DFT results

DFT-HSE06 predicts that BaVN₃ (Cmcm) has a volume per atom of 15.4 Å³ per atom.
DFT-PBEsol gives Sn₂PbSSeTe (I4mm) a volume per atom of 27.7 Å³ per atom.
B1WC predicts that kesterite Cu₂ZnSnS₄ has a calculated energy gap of 1.21 eV.
PET-OMat-S (machine-learned potential) predicts that Eu₂Bi₃ (Immm) has a lowest Γ-point phonon frequency excluding acoustic modes (imaginary reported as negative) of 37.49 cm-1.
DFT-r2SCAN predicts that Pd₄PtAg₄ (I4/mmm) (uniaxial [001] strain of +2%, laterally clamped) (remark: without LO-TO splitting) has a highest Γ-point phonon frequency of 168 cm-1.
AM05 predicts that 312 MAX phase Ti₃C₂Ge has a near-Fermi-level density of states (DOS, window half-width ≈ 0.4 eV) of 0.318 states/eV per atom.
DFT-r2SCAN gives VB (I41/amd) a near-Fermi-level density of states (DOS, window half-width ≈ 0.2 eV) of 0.325 states/eV per atom and a ΔE relative to Cmcm of 10.61 meV atom⁻¹.
DFT-r2SCAN gives CaY₂Pt₃ (P4/mmm) (keeping the CaSc₂Pt₃ lattice) a near-Fermi-level density of states (DOS, window half-width ≈ 0.2 eV) of 0.409 states/eV per atom, a free-carrier plasma energy averaged over all directions of 6.827 eV, a free-carrier plasma energy in the ab plane of 6.791 eV, a bare c-axis plasma frequency ωp,c of 6.899 eV, a direction-averaged ρλ of 9.922 10⁻¹⁶ Ω m² and an in-plane ρ0 × λ (⊥ c) of 9.916 10⁻¹⁶ Ω m².
DFT-r2SCAN gives Cd₄Mg₂Se₃STe₂ (C2) a directional harmonic mean hole mass ⟨1/mh*⟩⁻¹ of 0.345 m_e.
DFT-r2SCAN gives ordered Si₀.₄₃₇₅Ge₀.₅₆₂₅ (P3m1) a ΔEf of 0.03 eV atom⁻¹.
DFT-r2SCAN gives ordered BaS₀.₅Te₀.₅ (R3m) a volume per atom of 50.8 Å³ per atom.
optB88-vdW predicts that Ag2HgGeSe4 (I-42m) (remark: doubtful: it includes the strain energy of another functional's geometry) has a ΔEf of -0.02 eV atom⁻¹.
r2SCAN+SOC predicts that TaTi₃Mo₄ (Pmmm) has a volume per atom of 15.9 Å³ per atom.
DFT-r2SCAN gives SrSnH₆ (Fm-3m) (remark: without LO-TO splitting) a highest Γ-point phonon frequency of 1829 cm-1.
LAK predicts that Co2C (Pnnm) (-2.25% biaxial strain in the (001) plane) has a near-Fermi-level density of states (DOS, window half-width ≈ 0.2 eV) of 0.898 states/eV per atom, an energy difference ΔE with respect to the unstrained lattice of 12.97 meV atom⁻¹ and a mean biaxial stress (tension positive) of -10.54 GPa.
revTPSS gives CsBiTe₂ (R3m) (remark: doubtful: it includes the strain energy of another functional's geometry) a ΔEf of -0.65 eV atom⁻¹.